Compound  Space group  System  Functional  Result
TaZr3C2N2  R-3m  biaxially strained by +1% in the (0001) plane  r2SCAN meta-GGA  length of lattice vector a 3.275 Å; c lattice constant 31.57 Å; volumetric mass density 8.608 g/cm^3; mean nearest-neighbour (NN) spacing 2.287 Å; minimum distance from Zr to its nearest neighbors 2.294 Å; longest Zr bond length in the first coordination shell 2.346 Å
lanthanum nickel copper silicide La2Ni4CuSi3  P-4m2  biaxially strained by -1% in the (110) plane  r2SCAN meta-GGA  length of lattice vector a 4.127 Å; c lattice constant 9.395 Å; volumetric mass density 6.855 g/cm^3; mean nearest-neighbour (NN) spacing 2.509 Å; minimum distance from Cu to its nearest neighbors 2.391 Å; longest Cu bond length in the first coordination shell 2.391 Å